Task: estimate the HSE06 result for the (100) facet of orthorhombic Ca8Mg2In (#44) (slab thickness = 8.2 Å).
Answer: density of states within about 0.2 eV of the Fermi level 0.765 states/eV per atom